{"formula": "OU", "sg": "Fm3̄m, cubic", "xc": "HSE06+D3", "energy of formation [eV/atom]": -2.52}